Calculated properties

## surface reaction CH2CO_ads → CH2_ads + CO_ads over Rh(211)
r2SCAN+rVV10//rev-vdW-DF2 results
remark: not checked against measurements; the slab's lower magnetic state isn't used
ΔE of reaction with adsorbates at infinite separation: -0.59 eV

## surface reaction N(CH3)2(ads) + H2O(ads) → HN(CH3)2(ads) + OH(ads) on Mo(321)
RPBE//rev-vdW-DF2 results
remark: not checked against measurements
ΔE of reaction with adsorbates at infinite separation: -0.57 eV

## a-SiO2 (4.1 OH/nm²), reaction [C2H3O2]* + Hf(NEtMe)4 → NEtMe* + [C2H3O2]Hf(NEtMe)3 (Hf(NEtMe)4 = tetrakis(ethylmethylamido)hafnium) at a full inhibitor layer of acetic acid (bound by AcOH + OH* → C2H3O2* + H2O; 3.4 per nm²), less one molecule per cell,, 1.45 nm² supercell
rev-vdW-DF2//r2SCAN+rVV10 results
remark: not checked against measurements; one patch of a glass that a learned potential made; the slab has a lower form
reaction energy from the separated reactants to the adsorbed products: -1.38 eV
reaction energy to the fully separated products, referenced to the separated reactants: -0.72 eV

## the reaction Ru(OH)* → RuO* + H* on Ru(0001)
RPBE//rev-vdW-DF2 results
remark: this method puts whole depositions too far uphill
ΔE of reaction with adsorbates at infinite separation: 0.13 eV